{"formula": "aq. H2SO5 oxidation of GeH2(SiH3)-SiH3 (Ge-Si bond, SiGe cluster model)", "case": "concerted oxidation pathway, 3 extra explicit waters, 1 mol L⁻¹ pre-associated etchant", "xc": "r2SCAN-D4/SMD//B3LYP-D4", "remark": "this method missed its lab check; the change with temperature is unreliable; ωB97M-V's barriers for Ge and SiGe are far above those from measured etch rates", "log10 of the per-bond transition state theory rate in s⁻¹ at 80 °C with 1 M preformed etchant complex": -0.1, "log10 of the per-bond transition state theory rate in s⁻¹ at 130 °C with 1 M preformed etchant complex": 0.5}
{"formula": "an isolated pair of neutral He and Zn atoms", "case": "lowest electronic state found, head-on collision, by centre-of-mass energy", "xc": "scalar-relativistic Hartree-Fock", "remark": "not checked against measurements", "distance of closest approach r_0 at E = 1 eV [Å]": 1.900, "distance of closest approach r_0 at E = 3 eV [Å]": 1.438, "distance of closest approach r_0 at E = 10 eV [Å]": 1.068, "distance of closest approach r_0 at E = 30 eV [Å]": 0.810, "distance of closest approach r_0 at E = 100 eV [Å]": 0.555, "distance of closest approach r_0 at E = 300 eV [Å]": 0.3688}
{"formula": "Pt_5 on single-layer MoS2", "case": "prior to any reaction with the substrate", "xc": "DFT (PBEsol)", "remark": "the same calculation in r2SCAN+rVV10 missed its lab check", "energy of the heaped or upright form less the flat-lying form [eV]": -1.16}
{"formula": "wz-AlN:Ca,Ti with 16.7% Ca and 16.7% Ti as percentages of all cation sites", "case": "zero external stress, single Al32Ca8Ti8N48 SQS cell, concerted ferroelectric switching via layered hexagonal geometry", "xc": "r2SCAN+rVV10", "volume per cation at the transition state [Å^3]": 22.03, "axial ratio c/a at the transition state": 1.269, "computed electronic band gap (at the transition state) [eV]": 0.75}
{"formula": "amorphous Ga-Zn-O with Ga:Zn = 1:2", "case": "Zn atom (bonded to 4 O; 2.21 Å from the defect) at an O vacancy (charge +2; the missing O was bonded to 4 Zn; nearest metals Zn at 2.2 Å, Zn at 2.6 Å, Zn at 3.0 Å, Ga at 3.1 Å and Zn at 3.2 Å)", "xc": "DFT (r2SCAN)", "remark": "such values missed their lab check; a learned potential made the glass", "electric quadrupole interaction constant C_Q(⁶⁷Zn) [MHz]": -20.6, "quadrupolar asymmetry": 0.72}
{"formula": "beta-Ga2O3", "sg": "C2/m", "case": "N on O's site next to a vacancy of Ga, charge +3, at a 4-fold site of Ga and a 3-fold site of O, C1 but nearly Cs symmetry, local vibrational mode: the 3rd highest of 3, mostly of atoms other than the defect's N", "xc": "DFT (r2SCAN)", "remark": "its lab check passed, but had no case like this; the defect's name may not fit its relaxed structure", "ν_harm(¹⁵N) − ν_harm(¹⁴N) for isotopic substitution of the defect N [cm-1]": -2.5}
{"formula": "orthorhombic Cu3Ge", "case": "a < b setting", "xc": "DFT (r2SCAN)", "remark": "not checked against measurements", "total Fermi surface area, summed over both spins [Å⁻²]": 32.1, "v_F (Fermi-surface average) [×10⁵ m/s]": 9.72, "g(E_F), electronic density of states per atom at the Fermi level [states/(eV atom)]": 0.263}
{"formula": "rutile TiO2 with 2 Ga for Ti and 1 O vacancy in 8 formula units", "case": "lowest arrangement found, (110) film clamped to the lattice of MoO2, space group P1, the ideal rutile cell's axes a ≤ b, single domain at 0 K and fixed strain", "xc": "DFT (PBEsol)", "remark": "the same calculation in r2SCAN+rVV10 missed its lab check; for one orientation of the dopants; the cell is polar, so this may be a frozen ferroelectric's response; undoped rutile TiO2 comes out much too soft", "mean static dielectric constant ε_0": 46.5, "static relative permittivity along the film normal": 36.3, "ε_s along a": 53.2, "total (electronic + ionic) dielectric constant along b": 50.4, "static permittivity ε_c": 35.9}
{"formula": "the gas-phase reaction SiHCl3 → SiHCl2 + Cl", "xc": "rev-vdW-DF2//PBE0-D3(BJ)", "remark": "not checked against measurements", "ΔH_r(T = 298 K) [kJ/mol]": 443.1}
{"formula": "gaseous Rh(C2H4)(CO)⁻", "case": "singlet, anion of: carbonyl(ethylene)rhodium", "xc": "ωB97X-D3(BJ)", "stockholder (Hirshfeld) charge on Rh [e]": -0.09, "Hirshfeld group charge of the ethene (C2H4) moiety [e]": -0.49, "Hirshfeld charge of the carbonyl ligand [e]": -0.42}
{"formula": "initially bare Si0.5Ge0.5(100), with buckled dimers (p(2×2)), after adsorbing 0.8 HF per nm²", "case": "cell area 1.23 nm²", "xc": "r2SCAN+rVV10", "remark": "one random arrangement of the alloy", "Bader charge state (average net charge) of newly added H attached to 1 Ge [e]": -0.29, "mean H-Ge bond length for added H bonded to 1 Ge [Å]": 1.535}
{"formula": "amorphous InGaZnO4 cooled from the melt at 270 K/ps", "case": "In atom (bonded to 6 O; 3.73 Å from the defect) at interstitial H (charge +1; as a hydroxyl; nearest metals Ga at 2.3 Å, Ga at 2.5 Å, In at 3.2 Å, Ga at 3.4 Å and In at 3.5 Å)", "xc": "DFT (r2SCAN)", "remark": "not checked against measurements; a learned potential made the glass; includes a lasting rearrangement of the glass; without the cell's charged background, about 0.2 eV higher per unit of positive charge; with the core hole its sign may differ", "In 1s XPS binding energy shift (initial-state approximation) referenced to the mean of all In sites in the defect-free film [eV]": -0.17, "initial-state In 1s core-level binding energy shift relative to the same atom in the defect-free structure [eV]": -0.09}
{"formula": "V_O + N near the interface of a-SiO2 on a-InGaZnO4", "case": "0.8 Å into the a-InGaZnO4 from interface 1", "xc": "hybrid DFT (HSE06)", "remark": "one site in one model; the passivant doesn't stay bonded at the defect; its depth differs with its charge", "net spin polarization N↑ − N↓ in charge state +4 [μ_B]": 1, "minimum bond length at the N atom (N–O bond), charge state +4 [Å]": 1.126, "Q(N) from IAO analysis, charge state +4 [e]": 0.15, "maximum Hirshfeld spin moment on a single atom (N), charge state +4 [μ_B]": 0.52}
{"formula": "O-enriched TiN(001)/monoclinic HfO2(010)/TiN(001) heterostructure (O excess of 7.5 nm⁻²)", "case": "Hf atom (bonded to 1 F at 2.02 Å and 5 O at 2.02 to 2.19 Å; bonded to the added F; 3.1 Å into the monoclinic HfO2(010) from the electrode's outer plane) at F on O's site (1.6 Å into the monoclinic HfO2(010) from the electrode's outer plane) in a stack", "xc": "r2SCAN ΔSCF", "remark": "atoms' shifts narrowly missed their lab check; one small model of the interface; the oxide's binding energies are probably too high", "Hf 4f binding energy relative to gas-phase HfF4 (solid referenced to the Fermi level, gas to the vacuum level) [eV]": -8.47}
{"formula": "GaN", "case": "Ge-on-N substitution, net spin moment: 2 μB for charge +1, 1 μB for charge 0", "xc": "HISS", "remark": "such values missed their lab check", "vertical optical emission energy, conduction band to defect, charge +1 before capture [eV]": 1.80, "E_abs for electron photoemission to the conduction band from q = 0 (vertical) [eV]": 3.01, "vertical photoluminescence energy for hole capture at charge 0 [eV]": 1.05, "vertical absorption energy for exciting a valence band electron to the defect at charge +1 [eV]": 2.26}
{"formula": "C at the coincidence boundary between Ru (0001) and 3C-SiC (111) terminated by Si", "case": "1 solute per 0.76 nm², 4:3 surface unit cell match, twist angle 30°, SiC strain 1.4% and 1.4%", "xc": "DFT (r2SCAN)", "remark": "not checked against measurements; an idealized interface, with no sites tried inside the SiC; includes a transfer of charge that parted faces wouldn't have", "ΔE_FS of an interstitial solute, bulk Ru site to SiC fracture surface (negative if bound) [eV]": -0.90}